{"compound": "CuInSn", "space_group": "P42/mmc", "method": "GGA-PBEsol", "remark": "without LO-TO splitting", "highest zone-center phonon frequency [cm⁻¹]": 170}